First-principles data

With r2SCAN+rVV10, we obtain for the P21/c monoclinic phase of ZrO$_{2}$ with Er dopants at 6.25% of cation sites and charge-neutralizing O vacancies at 1.56% of sites (lattice-matched to the polar phase's (001) plane under +2% biaxial strain, own minimum-energy orientation, cation disorder from a single Zr$_{30}$Er$_{2}$O$_{63}$ SQS) a mean Bader charge of Er of 2.21 e, a mean Bader charge of Zr of 2.68 e and a mean Bader charge of O of -1.35 e.
Calculations on HfO$_{2}$:Er (Pca2₁, 6.25% cation-site substitution, 1.56% of O sites vacant for charge balance) ((001) film, +2% biaxial strain, one Hf$_{30}$Er$_{2}$O$_{63}$ SQS) with r2SCAN+rVV10 yield a mean Bader charge of Er of 2.21 e, a mean Bader charge of Hf of 2.73 e and a mean Bader charge of O of -1.37 e.